First-principles data

Cu2VGaO4 [P-6m2] was studied in DFT (PBEsol), where its volume equals 10.8 Å3/atom.

Mo5Pd [#123] was studied in r2SCAN meta-GGA, where its density ρ equals 10.36 g/cm^3, its ⟨d_NN⟩ equals 2.706 Å, its unit-cell parameter a equals 3.189 Å, its c-axis length equals 9.243 Å and its ⟨d⟩ from the Mo site to its 14 NNs equals 2.910 Å.

Within PET-OMAD-S (machine-learned potential), Cd3Zn2Te5 [#8] (under biaxial strain of +1.6% in the (100) plane) is found to have a total energy per atom referenced to zero strain of 3.502 meV atom⁻¹ and an average in-plane stress (tensile positive) of 1.083 GPa.

C14H24Si2 [#12] (pressurized to 0.5 GPa) was studied in HSE06+D3, where its distance from C to its farthest first-shell neighbor equals 1.218 Å and its (V − V_0)/V_0 equals -4.395 %.